Simulation summary

Calculations on V₃HfSi₄Ge₄ (C222) with DFT (PBEsol) yield a mean interatomic distance between hafnium and its 10 nearest neighbouring atoms of 2.726 Å.